Simulation summary

SnO$_{2}$ (tin(IV) oxide) (I4/m, #87), +0.8% uniaxial strain parallel to [001]; mBJ; calculated band gap: 3.2 eV; vs experimental value: unstrained SnO2 (rutile, P42/mnm): band gap 3.7 eV (0 K)
β-trigermanium tetranitride (P6$_{3}$/m, #176); HSE06@PBE; calculated band gap: 3.4 eV
ordered Sn$_{0.75}$Ge$_{0.25}$O (Cm, #8); HSE06@PBE; calculated band gap: 2.2 eV
MnNi$_{2}$Co (P3m1, #156); DFT-PBE; calculated band gap: 0.0 eV
ordered Cd$_{0.75}$Zn$_{0.25}$S$_{0.75}$Se$_{0.25}$ (R3m, #160), under biaxial strain of +1.6% in the (10-10) plane; DFT-HSE06; calculated band gap: 2.0 eV
InS, sheet; DFT-PBEsol; calculated band gap: 1.9 eV
ZrSiO4 (P21); HSE06@PBE; calculated band gap: 6.4 eV; vs experimental value: ZrSiO4 (phase not stated): band gap 6.5 eV (approximate)
InAl2Sb3 (Cm); DFT-PBEsol; calculated band gap: 0.6 eV
NaFeO$_{2}$ (sodium ferrite) (C2/m, #12); DFT-HSE06; calculated band gap: 2.8 eV
Ni$_{2}$Cu$_{2}$N (P4/mmm, #123), +1.6% uniaxial strain parallel to [110]; DFT-PBEsol; calculated band gap: 0.0 eV
Ti$_{6}$CN$_{5}$ (P2/m, #10), -1.5% uniaxial strain parallel to [010]; LAK; calculated band gap: 0.0 eV
SnReS4 (P-6m2); DFT-r2SCAN; calculated band gap: 0.0 eV